First-principles data

With PBE+D3(BJ), we obtain for AlB5N3P3 (Amm2) a volume per atom of 12 Å³/atom. With GFN1-xTB (tight binding), we obtain for Al4P3As (P-4m2) a bulk modulus of 70 GPa.